Computed values

Calculations on TaZn₁₆ [Cmcm] with r2SCAN yield a N_5d(E_F) of Ta in states/(eV·Ta atom) of 0.85 and a N_3d(E_F) of Zn in states/(eV·Zn atom) of 0.006.
Calculations on RbGdCuTe3 [Cmcm] with r2SCAN+rVV10 yield a N_5d(E_F) of Gd in states/(eV·Gd atom) of 0.17, a N_4f(E_F) of Gd in states/(eV·Gd atom) of 0.067, a N_3d(E_F) of Cu in states/(eV·Cu atom) of 0.67, a N_5s(E_F) of Te in states/(eV·Te atom) of 0.005 and a N_5p(E_F) of Te in states/(eV·Te atom) of 0.97.
Calculations on Sc₃GeN [P4/mbm] with r2SCAN yield a N_3d(E_F) of Sc in states/(eV·Sc atom) of 0.82, a N_4s(E_F) of Ge in states/(eV·Ge atom) of 0.012, a N_4p(E_F) of Ge in states/(eV·Ge atom) of 0.089 and a N_2p(E_F) of N in states/(eV·N atom) of 0.049.
With r2SCAN, we obtain for LaNi₂GaGe [P4/nmm] a N_4p(E_F) of Ge in states/(eV·Ge atom) of 0.59.
Calculations on Ga3Al2 [Fdd2] with r2SCAN yield a N_4s(E_F) of Ga in states/(eV·Ga atom) of 0.092, a N_4p(E_F) of Ga in states/(eV·Ga atom) of 0.28 and a N_3p(E_F) of Al in states/(eV·Al atom) of 0.23.
Calculations on Sc₅Ga [Cm] with r2SCAN yield a N_3d(E_F) of Sc in states/(eV·Sc atom) of 0.57, a N_4s(E_F) of Ga in states/(eV·Ga atom) of 0.013 and a N_4p(E_F) of Ga in states/(eV·Ga atom) of 0.23.
Calculations on Ca₂Rh₅B₂Sb [P4/mbm] with r2SCAN yield a N_3d(E_F) of Ca in states/(eV·Ca atom) of 0.11, a N_4d(E_F) of Rh in states/(eV·Rh atom) of 0.61, a N_2p(E_F) of B in states/(eV·B atom) of 0.20, a N_5s(E_F) of Sb in states/(eV·Sb atom) of 0.13 and a N_5p(E_F) of Sb in states/(eV·Sb atom) of 0.32.
Calculations on La2Pd3Sn4Ge [P-4m2] with r2SCAN yield a N_4p(E_F) of Ge in states/(eV·Ge atom) of 0.23.
Calculations on LaGa4Al [Cmcm] with r2SCAN yield a N_5d(E_F) of La in states/(eV·La atom) of 0.48, a N_4f(E_F) of La in states/(eV·La atom) of 0.15, a N_4s(E_F) of Ga in states/(eV·Ga atom) of 0.081, a N_4p(E_F) of Ga in states/(eV·Ga atom) of 0.27 and a N_3p(E_F) of Al in states/(eV·Al atom) of 0.15.
Calculations on Ta₂Pd₉Cu [P4/mmm] with r2SCAN yield a N_5d(E_F) of Ta in states/(eV·Ta atom) of 0.38, a N_4d(E_F) of Pd in states/(eV·Pd atom) of 0.12 and a N_3d(E_F) of Cu in states/(eV·Cu atom) of 0.38.
With r2SCAN, we obtain for Ag₂GeP₂ [I4̄2d] a N_4d(E_F) of Ag in states/(eV·Ag atom) of 0.001, a N_4s(E_F) of Ge in states/(eV·Ge atom) of 0.001, a N_4p(E_F) of Ge in states/(eV·Ge atom) of 0.00 and a N_3p(E_F) of P in states/(eV·P atom) of 0.006.
With r2SCAN, we obtain for Mg₄Zn [I4/m] a N_3d(E_F) of Zn in states/(eV·Zn atom) of 0.005.
Calculations on YPdZnGe₂ [I4̄m2] with r2SCAN yield a N_4d(E_F) of Y in states/(eV·Y atom) of 0.37, a N_4d(E_F) of Pd in states/(eV·Pd atom) of 0.13, a N_3d(E_F) of Zn in states/(eV·Zn atom) of 0.008, a N_4s(E_F) of Ge in states/(eV·Ge atom) of 0.019 and a N_4p(E_F) of Ge in states/(eV·Ge atom) of 0.17.
With r2SCAN, we obtain for Mg₄Ir₂GaSi [P6̄m2] a N_5d(E_F) of Ir in states/(eV·Ir atom) of 0.52, a N_4s(E_F) of Ga in states/(eV·Ga atom) of 0.074, a N_4p(E_F) of Ga in states/(eV·Ga atom) of 0.88 and a N_3p(E_F) of Si in states/(eV·Si atom) of 0.58.
With r2SCAN, we obtain for Hf₅Zr [P6̄2m] a N_5d(E_F) of Hf in states/(eV·Hf atom) of 0.56 and a N_4d(E_F) of Zr in states/(eV·Zr atom) of 0.63.
Calculations on Zr₈ZnC₄ [I4/m] with r2SCAN yield a N_4d(E_F) of Zr in states/(eV·Zr atom) of 0.73, a N_3d(E_F) of Zn in states/(eV·Zn atom) of 0.012 and a N_2p(E_F) of C in states/(eV·C atom) of 0.091.
With r2SCAN, we obtain for CaNbIr [P4/nmm] a N_3d(E_F) of Ca in states/(eV·Ca atom) of 0.40, a N_4d(E_F) of Nb in states/(eV·Nb atom) of 0.85 and a N_5d(E_F) of Ir in states/(eV·Ir atom) of 0.26.
Calculations on TaNbVW [Pmmm] with r2SCAN yield a N_5d(E_F) of Ta in states/(eV·Ta atom) of 0.53, a N_4d(E_F) of Nb in states/(eV·Nb atom) of 0.58, a N_3d(E_F) of V in states/(eV·V atom) of 0.88 and a N_5d(E_F) of W in states/(eV·W atom) of 0.44.
With r2SCAN, we obtain for ScHfPd4Ga2 [P-6m2] a N_3d(E_F) of Sc in states/(eV·Sc atom) of 0.73, a N_5d(E_F) of Hf in states/(eV·Hf atom) of 0.84, a N_4d(E_F) of Pd in states/(eV·Pd atom) of 0.16, a N_4s(E_F) of Ga in states/(eV·Ga atom) of 0.030 and a N_4p(E_F) of Ga in states/(eV·Ga atom) of 0.79.
With r2SCAN, we obtain for YPt₂Ga [P6₃/mmc] a N_4d(E_F) of Y in states/(eV·Y atom) of 0.57, a N_5d(E_F) of Pt in states/(eV·Pt atom) of 0.19, a N_4s(E_F) of Ga in states/(eV·Ga atom) of 0.045 and a N_4p(E_F) of Ga in states/(eV·Ga atom) of 0.64.
Calculations on Zr₃GeB [Cmcm] with r2SCAN yield a N_4d(E_F) of Zr in states/(eV·Zr atom) of 0.84, a N_4s(E_F) of Ge in states/(eV·Ge atom) of 0.015, a N_4p(E_F) of Ge in states/(eV·Ge atom) of 0.20 and a N_2p(E_F) of B in states/(eV·B atom) of 0.19.
With r2SCAN, we obtain for Pd₄CuBi [C2/m] a N_4d(E_F) of Pd in states/(eV·Pd atom) of 0.30, a N_3d(E_F) of Cu in states/(eV·Cu atom) of 0.15, a N_6s(E_F) of Bi in states/(eV·Bi atom) of 0.086 and a N_6p(E_F) of Bi in states/(eV·Bi atom) of 0.41.
With r2SCAN, we obtain for In6Sn5 [C2/m] a N_5s(E_F) of In in states/(eV·In atom) of 0.10, a N_5p(E_F) of In in states/(eV·In atom) of 0.28, a N_5s(E_F) of Sn in states/(eV·Sn atom) of 0.068 and a N_5p(E_F) of Sn in states/(eV·Sn atom) of 0.44.
With r2SCAN, we obtain for DyMg₃ [Fm3̄m] a N_5d(E_F) of Dy in states/(eV·Dy atom) of 1.07.